wurtzite GaN (space group P63mc), Ir on Ga's site, charge 0, spin 1, about Cs symmetry, nucleus: Ga with 4 N at 1.91 to 1.95 Å, 3.25 Å from the atom with the most spin, mean of 2 alike by PBEsol on HSE06 geometries (remark: the isotropic part lacks core polarization) → A_iso(⁶⁹Ga) 24.6 MHz, ⁶⁹Ga anisotropic hyperfine parameter b (A∥ = a + 2b) 1.60 MHz